## Cr$_3$Mo$_5$N$_8$ (P3m1), S$_{N}$ defect (site 7 of 8), with 4.17% sulfur
MS-B86bl results
density of states within about 0.4 eV of the Fermi energy: 0.529 states/eV per atom

## Ni$_3$IrGe$_2$ (Pmc2$_1$)
HLE17 results
density of states within about 0.4 eV of the Fermi energy: 0.366 states/eV per atom